formula  space group  functional  result
Ca2NiRhGe2  P-4m2  r2SCAN  average interband contribution to Im(ε) in the 800–2500 nm range 23
BaTeF  C2/m  r2SCAN+rVV10  B/G 1.94; longitudinal acoustic velocity 3.43 km/s; transverse wave speed cT 1.89 km/s; Debye-averaged speed of sound 2.11 km/s; Debye temperature θD 208 K; lower limit of lattice thermal conductivity 0.44 W/mK
SbSeF  P3m1  HSE06  calculated VBM–CBM gap 1.2 eV
Ca2ScAg2  P4/mbm  r2SCAN  Im ε_inter at ħω = 0.5 eV 79; Im ε_inter at ħω = 0.75 eV 53; Im ε_inter at ħω = 1 eV 40; Im ε_inter at ħω = 1.25 eV 29; Im ε_inter at ħω = 1.5 eV 22; Im ε_inter at ħω = 2 eV 14